formula & functional & remark & log10 of the rate constant in cm³ molecule⁻¹ s⁻¹ (100 °C, high-pressure limit) & log10 of the rate constant in cm³ molecule⁻¹ s⁻¹ (200 °C, high-pressure limit) & log10 of the rate constant in cm³ molecule⁻¹ s⁻¹ (300 °C, high-pressure limit) & log10 of the rate constant in cm³ molecule⁻¹ s⁻¹ (400 °C, high-pressure limit) \\
\hline
gas-phase protolysis MoOF4 + HN(CH3)2 → MoO(N(CH3)2)F3 + HF & transition-state theory with Eckart tunneling on ωB97M-V//ωB97X-D3(BJ) & this method missed its lab check on rates & -18.0 & -17.2 & -16.7 & -16.3 \\